DFT results

With DFT-HSE06, we obtain for a Rh substitutional on Zn in wurtzite zinc(II) oxide (space group No. 186) (charge 0, spin 3/2, about C3v symmetry, nucleus: Rh with 4 O at 2.11 to 2.14 Å, part of the defect and with the most spin) (remark: transition-metal guests' couplings missed their lab check; the orbital term is left out, and may be large) a principal ¹⁰³Rh hyperfine value (smallest in size) of 57.4 MHz, a principal ¹⁰³Rh hyperfine value (middle in size) of 57.4 MHz, a principal ¹⁰³Rh hyperfine value (largest in size) of 60.1 MHz and a core-polarization part of the isotropic ¹⁰³Rh hyperfine coupling of 14.4 MHz.